At the HSE06 hybrid DFT level, pyrochlore Tm2Ti2O7 shows a formation energy from the elements of -3.52 eV/atom.
According to r²SCAN+rVV10, LaAlTeO6 (P-31c) has a volume per atom of 12.8 Å³ per atom.
At the r2SCAN meta-GGA level, monoclinic Ba2Y2Ni4Ir3H2 (C2/m, #12) shows a volume per atom of 21.1 Å³ per atom.
According to r2SCAN meta-GGA, triclinic Ca3N4 (P-1, #2) has a volume per atom of 15.4 Å³ per atom.
According to r²SCAN+U+rVV10, Cu2B2O5 (P-1) has a shear modulus of 37 GPa and an elastic modulus of 99 GPa.
At the r2SCAN meta-GGA level, LaFe3Pt2 (P6/mmm) shows a shear modulus of 49 GPa and an elastic modulus of 130 GPa.
According to r2SCAN meta-GGA, orthorhombic DyCoSn (Pnma, #62) has a compression modulus of 78 GPa.
According to r²SCAN+rVV10, orthorhombic Cd9Te7Se2 (Cmc2_1, #36) has a volume per atom of 33.1 Å³ per atom.